FeCo3Ga2 in P4/mmm, (101) face, 5.4 Å film
functional: PBEsol+SOC
workfunction: 4.28 eV

Fe3Ge in Pm-3m, Ta substituting for Ge, 1 in 8
functional: DFT-r2SCAN
a-axis lattice constant: 3.671 angstrom
average bond length at the dopant site (12 nearest neighbors): 2.650 angstrom
volume change per atom: 0.450 %